First-principles data

Calculations on KAg3ZrS4 (P-43m) with LDA yield a mean electron effective mass of 0.31 electron masses. With r2SCAN, we obtain for a Cu2Ti(010) slab (Cmcm) (thickness t = 9.0 Å) a work function of 4.6 eV. Calculations on the Ga_{Co}^× defect in CoGaRuSi (F-43m) (supercell size: 32 atoms) with mBEEF yield a density of states within about 0.4 eV of the Fermi level of 0.482 states/eV per atom. Calculations on Co2InNi2Sb2Sn (Pmm2) with PBEsol+DMFT yield a calculated band gap of 0.0 eV.